C3Ti2Zr2 (C2/m, No. 12), (001) slab | r2SCAN meta-GGA | ΔE_ads of undissociated H2O at the r²SCAN level: -1.10 eV
Ag2CdS4Si (Pc, No. 7) | HSE06 hybrid DFT | ΔEf: -0.6 eV per atom
Sc2TiPt3 (P4/mmm), (213) surface | GGA-PBEsol | E_surf: 1.6 J/m^2
PtS4Sc6 (Cmcm, No. 63) | r2SCAN meta-GGA | average volume per atom: 19 Å3/atom
Lu3Si4 (Cmcm, No. 63) | r2SCAN+rVV10 | ΔEf: -0.7 eV per atom
Hf3N4Sc (Pm-3m, No. 221), (100) slab | r2SCAN+rVV10 | E_surf: 1.9 J/m^2
Ir2La6Pt (P-31m, No. 162), (0001) slab | GGA-PBEsol | E_surf: 0.7 J/m^2
Ta2B (I4/mcm) | r2SCAN meta-GGA | particle elongation (Gibbs–Wulff construction): 1 | Wulff shape flatness: 1.027 | area-weighted mean surface energy from the Wulff construction: 3.30 J/m^2 | energy of formation for a particle 5 nanometres in size: -0.239 eV per atom | particle sphericity from the Wulff construction: 0.97
CaN24Nb8Zn15 (P1, No. 1) | r2SCANh | ΔEf: -0.7 eV per atom
In2Nb5 (I4/mmm, No. 139) | r2SCAN meta-GGA | ΔEf: 0.0 eV per atom
B2Ru5Ta3 (P4/mbm, No. 127) | r2SCAN meta-GGA | particle elongation (Gibbs–Wulff construction): 1.03 | Wulff shape flatness: 1 | relative area of the most exposed facet family in the Wulff construction: 35.3 % | area-weighted mean surface energy from the Wulff construction: 3.15 J/m^2 | energy of formation for a particle 5 nanometres in size: -0.260 eV per atom | particle sphericity from the Wulff construction: 0.97
chromatite (CaCrO4) | HSE06 hybrid DFT (remark: without LO-TO splitting) | highest optical phonon frequency at Γ: 970 cm-1
SeTi (P6_3/mmc, No. 194) | GGA-PBEsol | bulk elastic modulus: 128 GPa
B6V5 (Cmmm, No. 65), compare: mixture | DFT-LDA | V0 (LDA): 8.33 Å3/atom | E_f (LDA): -0.890 eV per atom
AgAuBa4O6 (Cmcm, No. 63) | r2SCAN meta-GGA | bulk elastic modulus: 79 GPa
DyIrGe (Pnma) | r2SCAN meta-GGA | ΔEf: -1.0 eV per atom